1. non-crystalline InGaZnO4 formed by cooling at 3 kelvin per picosecond, O atom (bonded to 3 In and 1 Zn; to 4 In without the defect; 3.20 Å from the defect) at an O vacancy (charge +2; the missing O was bonded to 1 In, 1 Ga and 2 Zn; nearest metals Zn at 2.2 Å, In at 2.5 Å, Ga at 2.7 Å, Zn at 3.0 Å and In at 3.5 Å): HSE06 on r2SCAN geometries (remark: such values missed their lab check; a learned potential made the glass; includes a lasting rearrangement of the glass; the sign means little, as η is near 1) ¹⁷O NMR quadrupolar coupling parameter C_Q -2.54 MHz